A Cu interstitial defect next to a C-for-O substitution (Cuᵢ–C(O)) in quartz (SiO₂) (space group P3₂21, trigonal) (charge +2, spin 1/2, about C1 symmetry, nucleus: O with 2 Si at 1.68 to 1.69 Å and 1 Cu at 1.86 Å, 2.54 Å from the atom with the most spin) was studied in r²SCAN on HSE06 geometries (remark: may be spin-contaminated; in a test radical the isotropic part was over 25% off the all-electron value), where its isotropic ¹⁷O hyperfine coupling a equals 10.7 MHz and its axial ¹⁷O hyperfine coupling b (A∥ = a + 2b) equals 3.57 MHz.
Within r²SCAN ΔSCF on r²SCAN+rVV10 geometries, a surface Si atom (bonded to 3 N, and to C of the adsorbate; 0.2 Å below the adsorbate-free surface's top heavy atom) beside intact adsorbed GaEt3 on clean β-Si₃N₄(0001) slab (adsorption density 0.67 nm⁻²) (remark: its lab check passed, but had no case like this; the surface is metastable, as it has a lower form; partly dissociated, with a bond stretched by over 18%; at best metastable, as a reacted form is lower) is found to have a core-level Si 2p3/2 binding energy (from the vacuum level of the adsorbate-free surface, calibrated to one measured line) of 106.11 eV, a core-level Si 2p3/2 binding-energy shift (relative to the substrate's own line) of -0.69 eV, an initial-state part of the Si 2p3/2 shift (relative to the substrate's own line) of -0.64 eV and a final-state (screening) part of the Si 2p3/2 shift (relative to the substrate's own line) of -0.05 eV.